Simulation summary

Crystal	Space group	Functional	Result
Cl6 Cr1 K1 Mn1	P-31c, no. 163	r2SCAN+U+rVV10	quadrupole coupling size (Mn) 6.86 MHz; highest NQR line (Mn) 2.06 MHz; field gradient Vzz (Cr) 0.064 ×10²¹ V/m²; field gradient's asymmetry (Cr) 0.00; quadrupole coupling size (Cr) 0.230 MHz; highest NQR line (Cr) 0.115 MHz
La1 Sn2 Zn2	I4/mmm, no. 139	DFT (r2SCAN)	quadrupole coupling size (Zn) 8.12 MHz; highest NQR line (Zn) 2.44 MHz; field gradient Vzz (Sn) -17.0 ×10²¹ V/m²; field gradient's asymmetry (Sn) 0.00
Au1 C1 Ta1 Ti2	P4/mmm, no. 123	DFT (r2SCAN)	quadrupole coupling size (Ta) 4101 MHz; highest NQR line (Ta) 879 MHz; field gradient Vzz (C) -0.32 ×10²¹ V/m²; field gradient's asymmetry (C) 0.00
Al1 Mn1 O3	P-1, no. 2	r2SCAN+U	quadrupole coupling size (Al) 2.98 MHz; highest NQR line (Al) 0.857 MHz
As4 Ba1 In2 Sr2	C2/m, no. 12	r2SCAN+rVV10	quadrupole coupling size (Sr) 25.4 MHz; highest NQR line (Sr) 4.23 MHz; field gradient Vzz (In) -7.58 ×10²¹ V/m²; field gradient's asymmetry (In) 0.59; quadrupole coupling size (In) 142 MHz; highest NQR line (In) 22.9 MHz
Au1 Ba1 Zn1	P-6m2, no. 187	DFT (r2SCAN)	quadrupole coupling size (Zn) 22.2 MHz; highest NQR line (Zn) 6.66 MHz
La3Al5O12 garnet	-	DFT (r2SCAN)	quadrupole coupling size (O) 2.57 MHz; highest NQR line (O) 0.718 MHz
zircon-type ErVO4	-	DFT (r2SCAN)	quadrupole coupling size (O) 1.20 MHz; highest NQR line (O) 0.330 MHz
Rb2BO3	P63/mmc	DFT (r2SCAN)	quadrupole coupling size (O) 3.49 MHz; highest NQR line (O) 0.961 MHz
Cl6 Cs1 Dy1 Mn1	P312, no. 149	r2SCAN+U+rVV10	quadrupole coupling size (Mn) 2.94 MHz; highest NQR line (Mn) 0.883 MHz; field gradient Vzz (Cl) -4.37 ×10²¹ V/m²; field gradient's asymmetry (Cl) 0.64; quadrupole coupling size (Cl) 8.63 MHz; highest NQR line (Cl) 4.60 MHz
Cs2 Rb1 Ta1 Te4	I-42m, no. 121	r2SCAN+rVV10	quadrupole coupling size (Rb) 18.6 MHz; highest NQR line (Rb) 9.31 MHz; field gradient Vzz (Ta) 0.32 ×10²¹ V/m²; field gradient's asymmetry (Ta) 0.00; quadrupole coupling size (Ta) 24.8 MHz; highest NQR line (Ta) 5.31 MHz
Cs2NaTl3Cl6	C2/m	r2SCAN+rVV10	quadrupole coupling size (Na) 1.51 MHz; highest NQR line (Na) 0.780 MHz
K2ScSi4O10F	I4/m	DFT (r2SCAN)	quadrupole coupling size (Sc) 15.0 MHz; highest NQR line (Sc) 3.21 MHz; field gradient Vzz (Si) -3.35 ×10²¹ V/m²; field gradient's asymmetry (Si) 0.17
Ca2 Ga1 Ge4 Pd3	P-4m2, no. 115	DFT (r2SCAN)	quadrupole coupling size (Ga) 13.9 MHz; highest NQR line (Ga) 6.95 MHz
As2 Hg1 K2 Na2	R-3m, no. 166	r2SCAN+rVV10	quadrupole coupling size (Na) 3.72 MHz; highest NQR line (Na) 1.86 MHz; field gradient Vzz (As) 14.5 ×10²¹ V/m²; field gradient's asymmetry (As) 0.00; quadrupole coupling size (As) 109 MHz; highest NQR line (As) 54.4 MHz
Au2 Cu1 Mn1	I4/mmm, no. 139	DFT (r2SCAN)	quadrupole coupling size (Cu) 4.44 MHz; highest NQR line (Cu) 2.22 MHz
BaBOF3	P21/c	DFT (r2SCAN)	quadrupole coupling size (B) 1.10 MHz; highest NQR line (B) 0.594 MHz; field gradient Vzz (O) 9.67 ×10²¹ V/m²; field gradient's asymmetry (O) 0.49; quadrupole coupling size (O) 5.99 MHz; highest NQR line (O) 1.72 MHz
Ca1 O6 Te1 V1	P-31c, no. 163	DFT (r2SCAN)	quadrupole coupling size (V) 9.58 MHz; highest NQR line (V) 2.01 MHz; field gradient Vzz (Te) -8.63 ×10²¹ V/m²; field gradient's asymmetry (Te) 0.42; field gradient Vzz (O) 9.95 ×10²¹ V/m²; field gradient's asymmetry (O) 0.57
Sr2Mg2Zn15	R-3m	DFT (r2SCAN)	quadrupole coupling size (Mg) 2.60 MHz; highest NQR line (Mg) 0.780 MHz
Zr(HPO3)2	P-3	r2SCAN+rVV10	quadrupole coupling size (H) 0.120 MHz; highest NQR line (H) 0.090 MHz; field gradient Vzz (P) -3.20 ×10²¹ V/m²; field gradient's asymmetry (P) 0.00; field gradient Vzz (O) 8.65 ×10²¹ V/m²; field gradient's asymmetry (O) 0.07
K2ZrW3O12	R-3m	DFT (r2SCAN)	quadrupole coupling size (Zr) 4.38 MHz; highest NQR line (Zr) 1.31 MHz; field gradient Vzz (W) -24.3 ×10²¹ V/m²; field gradient's asymmetry (W) 0.53
Sc3PtCu2In3	P-62m	DFT (r2SCAN)	quadrupole coupling size (Cu) 20.8 MHz; highest NQR line (Cu) 10.4 MHz; field gradient Vzz (In) 6.56 ×10²¹ V/m²; field gradient's asymmetry (In) 0.78; quadrupole coupling size (In) 122 MHz; highest NQR line (In) 19.4 MHz
Ag3 Al4 Ba2 Ge1	P-4m2, no. 115	DFT (r2SCAN)	quadrupole coupling size (Ge) 43.7 MHz; highest NQR line (Ge) 7.28 MHz
Y6NiRu	Pmc21	DFT (r2SCAN)	quadrupole coupling size (Ru) 71.7 MHz; highest NQR line (Ru) 20.2 MHz
fairfieldite (Ca2Mn(PO4)2·2H2O)	-	r2SCAN+U	quadrupole coupling size (Mn) 20.5 MHz; highest NQR line (Mn) 5.46 MHz; field gradient Vzz (P) -1.69 ×10²¹ V/m²; field gradient's asymmetry (P) 0.64
Ca3 Ga3 Pt1 Sn2	P-62m, no. 189	DFT (r2SCAN)	quadrupole coupling size (Ga) 25.2 MHz; highest NQR line (Ga) 12.7 MHz; field gradient Vzz (Sn) -27.8 ×10²¹ V/m²; field gradient's asymmetry (Sn) 0.00
SrCaP2	P-62m	r2SCAN+rVV10	quadrupole coupling size (Ca) 1.19 MHz; highest NQR line (Ca) 0.255 MHz
F6 H3 O1 V1	P-1, no. 2	r2SCAN+rVV10	quadrupole coupling size (O) 9.31 MHz; highest NQR line (O) 2.79 MHz
K1 La1 O12 P4	P21, no. 4	DFT (r2SCAN)	quadrupole coupling size (La) 26.9 MHz; highest NQR line (La) 5.30 MHz
Au1 Bi1 O2	R-3m, no. 166	DFT (r2SCAN)	quadrupole coupling size (O) 3.68 MHz; highest NQR line (O) 1.10 MHz
RbZn4As2P	P4/mmm	DFT (r2SCAN)	quadrupole coupling size (Zn) 14.6 MHz; highest NQR line (Zn) 4.17 MHz; field gradient Vzz (As) -0.52 ×10²¹ V/m²; field gradient's asymmetry (As) 0.00; quadrupole coupling size (As) 3.87 MHz; highest NQR line (As) 1.94 MHz
O1 Si1 Y1	R-3m, no. 166	DFT (r2SCAN)	quadrupole coupling size (O) 0.498 MHz; highest NQR line (O) 0.149 MHz